Zr2In2N (R-3m, no. 166) was studied in DFT-r2SCAN, where its V/N equals 19.3 Å³ per atom.